First-principles data

Calculations on L12 Pt$_{3}$Cd with phonons alone in PBEsol, at 300 K yield an electron mean free path at 300 K of 7.5 nm.
With phonons alone in PBEsol, at 300 K, we obtain for Mg$_{2}$PdPt (space group I4/mmm, no. 139) an electron mean free path at 300 K of 45.5 nm.
Calculations on ScHf$_{2}$ZrN$_{4}$ (space group P4/mmm, no. 123) with phonons alone in PBEsol, at 300 K yield an electron mean free path at 300 K of 8.2 nm.
With phonons alone in PBEsol, at 300 K, we obtain for MgZn2-type ScTc$_{2}$ an electron mean free path at 300 K of 1.9 nm.
With phonons alone in PBEsol, at 300 K, we obtain for BaCaAs (space group I4/mmm) an electron mean free path at 300 K of 15.6 nm.
Calculations on ZrOs (space group Pm$\bar{3}$m, no. 221) with phonons alone in r2SCAN, at 300 K yield an electron mean free path at 300 K of 58.4 nm.
Calculations on PdPtTe$_{2}$ (space group R3m, no. 160) with phonons alone in PBEsol, at 300 K yield an electron mean free path at 300 K of 7.5 nm.
With phonons alone in PBEsol, at 300 K, we obtain for ThBi2 (space group P4/nmm) an electron mean free path at 300 K of 13.7 nm.